compound & space group & system & method & remark & mean electron mass [m_e] \\
\hline
Li4OBrCl & Cmcm & - & r2SCAN & - & 0.51 \\
HgCa2Br6 & C2/m, no. 12 & ultrathin sheet, 1 layer & r2SCAN+D3(BJ) & - & 0.86 \\
Cd4CaSr3P6 & Cm, no. 8 & - & PBEsol & - & 0.21 \\
CaSrPb2Te4 & P2/m, no. 10 & - & HSE06 & - & 0.21 \\
ordered ZnTe0.375Se0.625 & Cm, no. 8 & - & GLLB-SC & - & 0.20 \\
Sn2BaO3 & C2/c, no. 15 & - & r2SCAN+D3(BJ) & doubtful & 0.58 \\
Cu2BeBr4 & I-42m, no. 121 & - & LDA & - & 0.26 \\
ScPbIO6 & P312 & - & HSE06 & - & 0.72 \\
AgBGeO4 & I-4, no. 82 & - & PBEsol & - & 0.38 \\
Bi4Ca4RbKCs2 & I4mm, no. 107 & - & TASK & - & 0.78 \\
ReAcMgO6 & P312, no. 149 & - & r2SCAN & - & 1.17 \\
Zn2Fr2Te3 & C2/m, no. 12 & - & mBEEF & - & 0.38 \\